Calculated properties

NbHfS4, neutral Nb on the Hf site (Nb_{Hf}) in a sheet, under +1% of biaxial strain in its plane, 36-atom cell, from the pure elements | DFT (LDA) (remark: doubtful: it includes the strain energy of another functional's geometry) | defect formation enthalpy ΔHf: 1.33 eV
ZrGa2-type Al2Ti, neutral O at an interstitial site (O_{i}), 36-atom cell, Al-rich | SCAN (remark: doubtful: it includes the strain energy of another functional's geometry) | defect formation enthalpy ΔHf: -2.89 eV
MoW3S8 [P-6m2, #187], neutral W vacancy defect (Vac_{W}) (site 1 of 2), 36-atom cell, from the pure elements | TPSS (remark: doubtful: it includes the strain energy of another functional's geometry) | defect formation enthalpy ΔHf: 5.76 eV
Cu3YBa2O8 [P4/mmm, #123], neutral O vacancy defect (Vac_{O}) (site 3 of 3), 28-atom cell, from the pure elements | DFT-PBE | defect formation enthalpy ΔHf: -0.20 eV
In3AlP4 [P-43m, #215], neutral In on the Al site (In_{Al}), 32-atom cell, from the pure elements | PET-OMat-S (machine-learned potential) | defect formation enthalpy ΔHf: 0.78 eV
Ge5SiN8 [F-43m, #216], neutral N vacancy defect (Vac_{N}) (next to 3 Ge and 1 Si), 28-atom cell, from the pure elements | DFT-PBEsol | defect formation enthalpy ΔHf: 3.39 eV
WSSe, neutral S vacancy in a sheet, 36-atom cell, from the pure elements | DFT-PBEsol | defect formation enthalpy ΔHf: 3.26 eV
NbS2, neutral Nb vacancy in a sheet, 36-atom cell, S-rich | PET-OMAD-S (machine-learned potential) | defect formation enthalpy ΔHf: 1.52 eV
BiGaO3 [R3c], neutral Bi-on-Ga antisite, 30-atom cell, from the pure elements | DFT-PBE | defect formation enthalpy ΔHf: 3.32 eV
GeSi4 [R3m, #160], neutral Si vacancy defect (Vac_{Si}) (site 3 of 8), 30-atom cell, Ge-rich | DFT-PBEsol (remark: doubtful) | defect formation enthalpy ΔHf: 2.71 eV
AlNi2Ti2P [R3m, #160], neutral Ti vacancy defect (Vac_{Ti}) (10-fold site), 24-atom cell, from the pure elements | DFT-r2SCAN | defect formation enthalpy ΔHf: 4.13 eV
rhombohedral antimony tritelluride [R-3m, #166], neutral native Sb interstitial (Sb_{i}), 35-atom cell, Sb-rich | r²SCAN+D3(BJ) (remark: doubtful) | defect formation enthalpy ΔHf: 2.09 eV